BaLaS2F in P4/nmm by PET-MAD-S 1.6 (machine-learned potential) => lowest Γ-point phonon frequency excluding acoustic modes (imaginary reported as negative) 24.81 cm⁻¹
TaHfGe in P4/nmm by PET-MAD-S 1.6 (machine-learned potential) => lowest Γ-point phonon frequency excluding acoustic modes (imaginary reported as negative) 81.66 cm⁻¹
V$_2$MnS$_6$ in C2/m by rVV10 => lowest Γ-point phonon frequency excluding acoustic modes (imaginary reported as negative) -119.4 cm⁻¹
LuHOSe in P2$_1$/m by DFT-PBEsol => lowest Γ-point phonon frequency excluding acoustic modes (imaginary reported as negative) 69.62 cm⁻¹, mean high-frequency relative permittivity 5.846, n$_∞$ (orientational average) 2.418
Al$_2$AsSb in Pmc2$_1$ by DFT-PBEsol => lowest Γ-point phonon frequency excluding acoustic modes (imaginary reported as negative) 48.72 cm⁻¹
Cu$_3$AuPd in C2/c by EAM (force field) => lowest Γ-point phonon frequency excluding acoustic modes (imaginary reported as negative) 48.75 cm⁻¹
Zn$_4$MgS$_4$Se in Imm2 by DFT-PBEsol => lowest Γ-point phonon frequency excluding acoustic modes (imaginary reported as negative) 54.88 cm⁻¹
BiSrLi in P4/nmm by DFT-PBEsol => lowest Γ-point phonon frequency excluding acoustic modes (imaginary reported as negative) 55.47 cm⁻¹
Fe$_5$Si in Cmmm by PET-OMat-S (machine-learned potential) => lowest Γ-point phonon frequency excluding acoustic modes (imaginary reported as negative) 122.8 cm⁻¹
CuBaSbSe$_3$ in P2$_1$/m by MACE-MPA-0 (machine-learned potential) => lowest Γ-point phonon frequency excluding acoustic modes (imaginary reported as negative) 36.29 cm⁻¹
MoFr$_2$OCl$_5$ in I4mm by DFT-PBEsol => lowest Γ-point phonon frequency excluding acoustic modes (imaginary reported as negative) 20.73 cm⁻¹
CdMg$_4$Te$_5$ in R3m by DFT-PBEsol => lowest Γ-point phonon frequency excluding acoustic modes (imaginary reported as negative) 21.72 cm⁻¹
Al$_2$Cu$_4$Ti$_3$ in P$\bar{3}$m1 by DFT-PBEsol => lowest Γ-point phonon frequency excluding acoustic modes (imaginary reported as negative) 63.32 cm⁻¹
Fr$_2$TeS$_2$ in Cmc2$_1$ by DFT-PBEsol => lowest Γ-point phonon frequency excluding acoustic modes (imaginary reported as negative) 28.05 cm⁻¹
Ni$_5$PtCo in R3m by EAM (force field) => lowest Γ-point phonon frequency excluding acoustic modes (imaginary reported as negative) 47.11 cm⁻¹
Ti2NbPt3 in Imma by DFT-PBEsol => lowest Γ-point phonon frequency excluding acoustic modes (imaginary reported as negative) 83.63 cm⁻¹
LaBa$_3$O$_4$ in C2/m by SevenNet-0 (machine-learned potential) => lowest Γ-point phonon frequency excluding acoustic modes (imaginary reported as negative) 54.77 cm⁻¹
YIrPtSi2 in P4/nmm by DFT-PBEsol => lowest Γ-point phonon frequency excluding acoustic modes (imaginary reported as negative) 70.08 cm⁻¹
BiTeS$_2$O in P4/nmm by MACE-MPA-0 (machine-learned potential) => lowest Γ-point phonon frequency excluding acoustic modes (imaginary reported as negative) 28.95 cm⁻¹
Al$_2$In$_3$N$_3$P$_2$ in Cm by DFT-PBEsol => lowest Γ-point phonon frequency excluding acoustic modes (imaginary reported as negative) 66.11 cm⁻¹
Pt$_2$CoFe in I4/mmm by DFT-PBEsol => lowest Γ-point phonon frequency excluding acoustic modes (imaginary reported as negative) 99.55 cm⁻¹
In$_3$FeSc$_3$Ge$_2$ in P$\bar{6}$2m by DFT-PBEsol => lowest Γ-point phonon frequency excluding acoustic modes (imaginary reported as negative) 92.69 cm⁻¹
Ga$_2$AgRh$_2$ in P4/mbm by DFT-PBEsol => lowest Γ-point phonon frequency excluding acoustic modes (imaginary reported as negative) 33.51 cm⁻¹
TiSc$_2$B$_6$ in P6/mmm by DFT-PBEsol => lowest Γ-point phonon frequency excluding acoustic modes (imaginary reported as negative) 301.6 cm⁻¹
NiNbTi in Ima2 by PET-OMat-S (machine-learned potential) => lowest Γ-point phonon frequency excluding acoustic modes (imaginary reported as negative) 114.7 cm⁻¹
Cu$_2$PtFe in P4mm by EAM (force field) => lowest Γ-point phonon frequency excluding acoustic modes (imaginary reported as negative) 99.96 cm⁻¹
V5Mo3 in P4/mmm by MACE-MPA-0 (machine-learned potential) => lowest Γ-point phonon frequency excluding acoustic modes (imaginary reported as negative) 64.15 cm⁻¹
Zr$_4$ScN$_4$ in I4/m by PET-MAD-S 1.6 (machine-learned potential) => lowest Γ-point phonon frequency excluding acoustic modes (imaginary reported as negative) 178.9 cm⁻¹
Ti3MoC4 in R-3m by DFT-PBEsol => lowest Γ-point phonon frequency excluding acoustic modes (imaginary reported as negative) 128.0 cm⁻¹
NbTa$_4$C$_4$ in I4/m by DFT-PBEsol => lowest Γ-point phonon frequency excluding acoustic modes (imaginary reported as negative) 146.6 cm⁻¹
InNi$_2$Y in P6$_3$/mmc by MACE-MPA-0 (machine-learned potential) => lowest Γ-point phonon frequency excluding acoustic modes (imaginary reported as negative) 68.09 cm⁻¹
ZrTl$_2$Br$_6$ in R$\bar{3}$ by rVV10 => lowest Γ-point phonon frequency excluding acoustic modes (imaginary reported as negative) 12.15 cm⁻¹